DFT results

## tetragonal lanthanum rhodium phosphide (LaRh2P2) [P4/nmm], (001) facet, top layer P, then 2 Rh
r2SCAN results
vacuum work function: 4.83 eV

## trigonal intermetallic Co2Ni7 (10-11) surface [P-31m], top layer a half layer of Ni, then CoNi2
r2SCAN results
vacuum work function: 4.66 eV

## rhombohedral calcium silver antimonide (CaAg4Sb2) [R-3m], (0001) facet, top layer Ag, then Ag and Sb
r2SCAN results
vacuum work function: 3.57 eV

## orthorhombic intermetallic YPtGa (100) surface [Pnma], top layer Y, then Ga
r2SCAN results
vacuum work function: 2.72 eV